Calculated properties

Crystal  Symmetry  Functional  Remark  Result
Heusler Ru<sub>2</sub>MnGa  -  DFT (r2SCAN)  not the ground state  lowest ω<sub>opt</sub>(Γ) (< 0 if imaginary) 210.7 1/cm
HfZr5N6  P4/mmm  DFT (LDA)  -  density of states within about 0.4 eV of the Fermi energy 0.310 states/eV per atom